DFT results

Q: What does r2SCAN (CP2K, on a learned potential's structure) give for Si hopping along Si³⁺-Si³⁺-O at a Si(110)/SiO2 interface, model H (entry 10: Si-Si 2.32 Å, Si-O-Si 122°) at +4.0% strain?
A: The E_f (relative to the atom in c-Si) is 3.28 eV and the site energy difference (final site minus initial site) is -0.136 eV.